Calculated properties

According to r2SCAN meta-GGA, a C vacancy with added H near the interface of nitrided SiO2 on the polar faces of 4H-SiC (interface 1, nitrided SiO$_{2}$ against the Si face ((0001)) of 4H-SiC, 3.8 Å into the 4H-SiC) (remark: one site in one model; shallow levels aren't counted; the passivant doesn't stay bonded at the defect; the defect moves or rebonds away from this site) has an equilibrium defect charge at E$_{F}$ − E$_{V}$ = 0, referenced to the 4H-SiC valence band of 3 e and a lowest-formation-energy charge state at the 4H-SiC conduction band minimum of -1 e.